Calculated properties

r²SCAN+rVV10 gives a loss peak (mostly the O-H stretch of hydrogen-bonded OH2 bonded to Mg) in the infrared difference spectrum (after less before, reacting groups only, field normal to the surface, 20 cm-1 line width) of the step Mg-O-H* + HfCl4 → Mg-O-HfCl3* + HCl (earlier: MgCp2 binds at O-H and loses Cp as CpH, then H2O replaces the grafted group's Cp with OH, releasing CpH) on α-cristobalite SiO2(101) surface with 4.9 single silanol groups per nm² (lateral cell size 1.6 nm²) (remark: such values missed their lab check in r2SCAN+rVV10; other bonds also changed, which the equation doesn't show; the product may have lower forms) an ω_harm of 3255 cm^-1. r2SCAN predicts that a Ga atom (bonded to 4 O; 1.58 Å from the defect) at an O vacancy (charge +2; the missing O was bonded to 2 In, 1 Ga and 1 Zn; nearest metals Ga at 1.6 Å, Zn at 2.1 Å, In at 2.6 Å, In at 2.8 Å and Zn at 3.4 Å) in amorphous In-Ga-Zn-O (In:Ga:Zn = 2:1:2) (remark: not checked against measurements; a learned potential made the glass; without the cell's charged background, about 0.2 eV higher per unit of positive charge; with the core hole its sign may differ) has an initial-state Ga 1s core-level shift (CLS) from the mean Ga binding energy in the defect-free film of 0.38 eV and an initial-state Ga 1s core-level binding energy shift relative to the same atom in the defect-free structure of 0.40 eV.